Computed values

When W$_{3}$Mo$_{3}$B$_{4}$ [Amm2] is calculated with r2SCAN, the mean imaginary part of the interband dielectric function from 800 to 2500 nm is 58.
When Ni$_{5}$B$_{16}$ [Pmma] is calculated with r2SCAN, the mean imaginary part of the interband dielectric function from 800 to 2500 nm is 32.
When BaLaPd$_{2}$Sn$_{4}$ [Amm2] is calculated with r2SCAN, the mean imaginary part of the interband dielectric function from 800 to 2500 nm is 22.
When Ba$_{2}$NiAgN [P4/mmm] is calculated with r2SCAN, the mean imaginary part of the interband dielectric function from 800 to 2500 nm is 16.
When PuPd$_{5}$ [Cmmm] is calculated with r2SCAN, the mean imaginary part of the interband dielectric function from 800 to 2500 nm is 34.
When Sc$_{2}$CoIr [P4/mmm] is calculated with r2SCAN, the mean imaginary part of the interband dielectric function from 800 to 2500 nm is 36.
When TaNiZn [P-62m] is calculated with r2SCAN, the mean imaginary part of the interband dielectric function from 800 to 2500 nm is 32.
We ran r2SCAN on MgAu$_{2}$Zn [I-4m2] and found that its mean imaginary part of the interband dielectric function from 800 to 2500 nm is 38.